DFT results

- CuInS2 [P63/mmc], (11-20) surface, 5.9 Å film: DFT (LDA) (remark: doubtful: it includes the strain energy of another functional's geometry) surface energy 0.5 J/m²
- Sc4AlN5 [I4/mmm], (110) surface, 6.6 Å film: DFT-r2SCAN (remark: doubtful: it includes the strain energy of another functional's geometry) surface energy 1.2 J/m²
- HfZrN2 [P-6m2], (11-20) surface, 7.9 Å film: DFT-PBEsol (remark: doubtful: it includes the strain energy of another functional's geometry) surface energy 2.8 J/m²
- InGaAlAs3 [P3m1], (11-20) surface, 4.1 Å film: DFT-PBE (remark: doubtful: it includes the strain energy of another functional's geometry) surface energy 0.4 J/m²
- CaAgCoAs$_2$ [I$\bar{4}$m2, #119], (100) surface plane, 6.2 Å thick film: PW91 (remark: doubtful: it includes the strain energy of another functional's geometry) surface energy 0.6 J/m²
- AlScGaN$_3$ [I4mm, #107], (110) surface plane, 4.3 Å thick film: DFT-PBE (remark: doubtful: it includes the strain energy of another functional's geometry) surface energy 0.8 J/m²
- hcp Sr, (10$\bar{1}$0) surface plane, 14.5 Å thick film: LDA (VWN) (remark: doubtful: it includes the strain energy of another functional's geometry) surface energy 0.4 J/m²
- Te [Pm-3m], (001) surface, 9.6 Å film: DFT-PBEsol (remark: doubtful: it includes the strain energy of another functional's geometry) surface energy 0.3 J/m²
- Mg5ZnO6 [C2/m], (100) surface, 13.6 Å film: DFT-PBE surface energy 2.1 J/m²
- W$_2$MoSi$_6$ [C222, #21], (001) surface plane, 6.6 Å thick film: DFT-PBEsol surface energy 2.3 J/m²
- tetragonal beta-Bi$_2$O$_3$, (001) surface plane, 5.5 Å thick film: PET-OMAD-S (machine-learned potential) surface energy 0.6 J/m²
- rutile GeO$_2$, (100) surface plane, 17.7 Å thick film: DFT-PBEsol surface energy 1.1 J/m²
- Ga$_2$PSb [P3m1, #156], (11$\bar{2}$0) surface plane, 4.1 Å thick film: DFT (LDA) surface energy 0.5 J/m²
- Pt$_2$Si$_3$ [P6$_3$/mmc, #194], (0001) surface plane, 18.2 Å thick film: DFT-PBE surface energy 1.1 J/m²
- In2AlSb3 [I-4m2], (100) surface, 6.9 Å film: DFT (LDA) (remark: doubtful: it includes the strain energy of another functional's geometry) surface energy 0.6 J/m²
- TiMoN$_2$ [P$\bar{3}$m1, #164], (10$\bar{1}$0) surface plane, 4.9 Å thick film: PET-OMat-S (machine-learned potential) surface energy 1.5 J/m²